Computed values

Compound  Space group  Case  Functional  Result
BaAu2Ga2  I4/mmm  -  r2SCAN meta-GGA  density of states within about 0.2 eV of the Fermi level 0.532 states/eV per atom; Drude plasma energy (mean over directions) 5.381 eV; Drude plasma energy (in the basal plane) 5.998 eV; Drude plasma energy (along c) 3.864 eV; resistivity times mean free path, ρλ (mean over directions) 12.37 10⁻¹⁶ Ω m²; resistivity times mean free path, ρλ (in the basal plane) 10.09 10⁻¹⁶ Ω m²
GaSe  P63/mmc  -  r²SCAN+D3(BJ)  density of states within about 0.2 eV of the Fermi level 0.344 states/eV per atom; mean Fermi velocity 7.317 10⁵ m/s; energy relative to the R-3m structure 347.0 meV/atom
La2Pt2Zn  Immm  -  HSE06 hybrid DFT  density of states within about 0.2 eV of the Fermi level 0.440 states/eV per atom; shear modulus (Hill average) 33.96 GPa; Young's modulus (Hill average) 91.09 GPa; Poisson's ratio (Hill average) 0.341; longitudinal speed of sound in a polycrystal 3.635 km/s; transverse speed of sound in a polycrystal 1.785 km/s
SrNb2Au2  I4/mmm  -  DFT-LDA  density of states within about 0.2 eV of the Fermi level 1.038 states/eV per atom
Sc2CH2  P-3m1  -  HSE06+D3(BJ)  density of states within about 0.2 eV of the Fermi level 0.083 states/eV per atom; shear modulus (Hill average) 101.0 GPa; Young's modulus (Hill average) 241.9 GPa; elastic constant C11 289.4 GPa; elastic constant C12 66.00 GPa; elastic constant C13 63.75 GPa
NbSnSSe3  P3m1  -  optB86b-vdW  density of states within about 0.2 eV of the Fermi level 0.438 states/eV per atom
LaScGa2  P4/mmm  uniaxially strained by +0.5% along [001]  HISS  density of states within about 0.2 eV of the Fermi level 0.434 states/eV per atom; mean Fermi velocity 5.326 10⁵ m/s
ZrCu2Ni2Ga  Imm2  -  HSE06 hybrid DFT  density of states within about 0.2 eV of the Fermi level 0.545 states/eV per atom